Calculated properties

Cr6GaGe (Pm-3) (double counting: fixed, bands: pbesol, kelvin: 600) was studied in PBEsol+DMFT at 600 K with a fixed double counting, paramagnetic, where its Eg (DMFT, paramagnetic) equals 0.0 eV, its effective mass enhancement from dynamical mean-field theory equals 1.44, its γ_DMFT per f.u. equals 25.2 mJ/(mol K²), its largest long-lived local moment along one axis in paramagnetic DMFT equals 0.32 μ_B and its largest instantaneous local magnetic moment along one axis from DMFT equals 2.11 μ_B. Within r2SCAN+rVV10, TiSbTe4 (P-3) is found to have a net magnetic moment μ of 0.0 μB per atom. Sr7Sc2Ti4V2Sb2O17 (I4/mmm) was studied in r2SCAN, where its calculated energy band gap equals 0.0 eV. Within a test of r2SCAN's magnetic order (no splitting calculated), NaSr4Ru3O12 (P2_1/c) is found to have a HSE06-calculated average altermagnetic (AM) splitting of opposite-spin bands of 0.000 eV. ZnIn2As2Te (Imm2) was studied in r2SCAN, where its formation energy per atom equals -0.4 eV per atom. Cu3Fe2O6 (Im-3m) was studied in r2SCAN+U, where its net magnetic moment μ equals 0.0 μB per atom. Within r2SCAN, CaZrWN4 (Pnma) is found to have a cell volume per atom of 15 Å3/atom. The (100) surface of Ag4AlVO6 (Pmn21) was studied in r2SCAN, where its surface energy per unit area equals 0.2 J/m2.